Computed values

formula, space group, system, method, remark, result
amorphous oxide of In and Zn in the atomic ratio 5:1, -, "O atom (bonded to 2 In and 2 Zn at 1.97 to 2.28 Å), quenched sample no. 4, free of defects", HSE06 on r²SCAN geometries, "such values missed their lab check; a learned potential made the glass; the sign means little, as η is near 1", quadrupole coupling C_Q of ¹⁷O -3.17 MHz
solid Os(C8H10O)(acac)2 (C8H10O has SMILES C1=CC2CC=CC(C1)O2), -, "P-1 molecular solid, 2 f.u. in each primitive cell, hypothetical packing borrowed from the analogous ruthenium compound", rev-vdW-DF2, this method missed its lab check on differences between like compounds, change in zero-point energy on sublimation -5.6 kJ/mol
gas-phase protolysis Mo((CH3)3CN)2Cl2 + CH3OH → Mo((CH3)3CN)2(CH3O)Cl + HCl, -, -, ωB97M-V//ωB97X-D3(BJ), this method missed its lab check on activation energies; the saddle lies below the separated products, "activation enthalpy at 298 K (from separated reactants, singlet path) 29.8 kJ/mol"
"the third transition state in the aqueous cleavage of the Si-Si bond of SiH-Si at a corner of a ten-atom cage cut from silicon and capped with H, as on a (111) face (a cluster model of silicon) by OH⁻", -, "3 further explicit waters, etchant at 1 mol/L, associative path; at this point: H transfer", ωB97M-V/SMD//B3LYP-D4, -, intrinsic atomic orbital charge on the central Si 0.71 e; intrinsic atomic orbital charge on the leaving Si -0.08 e
amorphous phase of In-Ga-Zn-O with 5:1:6 cation stoichiometry, -, "O atom (bonded to 3 In and 1 Zn; 3.84 Å from the defect) at interstitial H (charge -1; as a hydroxyl; nearest metals Zn at 2.4 Å, Zn at 2.4 Å, Zn at 2.4 Å, Ga at 2.6 Å and In at 2.7 Å)", HSE06 on r²SCAN geometries, "such values missed their lab check; a learned potential made the glass; it may ionize in a larger cell; metals trap two of the electrons, and in HSE06 such forms are almost never as stable as charge +1; includes a lasting rearrangement of the glass; the sign means little, as η is near 1", quadrupole coupling C_Q of ¹⁷O 2.24 MHz
amorphous In-Ga-Zn oxide (In:Ga:Zn = 1:4:1), -, "O atom (bonded to 2 Ga and 2 Zn; 2.81 Å from the defect) at an O vacancy holding one H (charge +1; as H on metal; the missing O was bonded to 2 Ga and 1 Zn; nearest metals Ga at 1.9 Å, Ga at 1.9 Å, Zn at 2.3 Å, Zn at 3.6 Å and Zn at 3.7 Å)", r2SCAN, "not checked against measurements; a learned potential made the glass; without the cell's charged background, about 0.2 eV higher per unit of positive charge; with the core hole its sign may differ", initial-state O 1s binding-energy shift (relative to its element's mean in the defect-free film) 0.45 eV; initial-state O 1s binding-energy shift (relative to the same atom without the defect) 0.38 eV
amorphous phase of In-Ga-Zn-O with 10:1:1 cation stoichiometry, -, "Zn atom (bonded to 5 O; to 4 O without the defect; 2.74 Å from the defect) at interstitial H (charge -1; as a hydroxyl; nearest metals Ga at 2.7 Å, Zn at 2.7 Å, In at 2.8 Å, In at 3.0 Å and In at 3.2 Å)", LAK on r²SCAN geometries, "such values missed their lab check; a learned potential made the glass; it may ionize in a larger cell; metals trap two of the electrons, and in HSE06 such forms are almost never as stable as charge +1; includes a lasting rearrangement of the glass", quadrupole coupling C_Q of ⁶⁷Zn -30.6 MHz
a shorted capacitor of polar (Pca21) HfO2 (111) between Ru(0001) electrodes, -, "6 cation planes thick, hcp Ru strained to fit the film, abrupt single-domain model, polarization counted from cubic fluorite, with 1 O added for each outermost cation at its top interface, polarized toward the top interface", RPBE on r²SCAN+rVV10 geometries, not checked against measurements, out-of-plane electric field in the film (negative if it opposes the polarization) 5.5 MV/cm
isolated Ag adatom at the A step of stepped Cu(111) (square microfacet), -, -, transition-state theory on r²SCAN+rVV10, this method missed its lab check on barriers, rate per path of descending the step by a hop (25 °C) 1000 s⁻¹; rate per path of descending the step by a hop (100 °C) 70000 s⁻¹; rate per path of descending the step by a hop (250 °C) 8.5e+06 s⁻¹; rate per path of descending the step by a hop (400 °C) 1.2e+08 s⁻¹
amorphous oxide of In and Ga in the atomic ratio 3:1, -, "In atom (bonded to 5 O at 2.04 to 2.22 Å), quenched sample no. 5, free of defects", r2SCAN, "such values missed their lab check, which had only other elements; a learned potential made the glass", quadrupole coupling C_Q of ¹¹⁵In 279 MHz; field-gradient asymmetry η 0.60
ZrC, Fm-3m, "vacancy-assisted nickel migration, substituting for C, as a complex with a vacant C site", r2SCAN, not checked against measurements, solute-vacancy binding energy (positive if they attract) 0.15 eV
Ge–Sn bond oxidation by peracetic acid in water (Ge(OH)3–SnH3 cluster model of GeSn), -, "extra explicit H2O: 3, etchant: 1 mol/L, path: alternative to lowest found, mechanism: multistep oxidation", ωB97M-V/SMD//B3LYP-D4, this method missed its lab check, Gibbs energy barrier at 25 °C (largest rise from the reactants or any minimum reached first) 98.1 kJ/mol